First-principles data

We ran r2SCANh on Cu2Mg28AlSbO32 in Cmmm and found that its energy of formation is -2.73 eV per atom.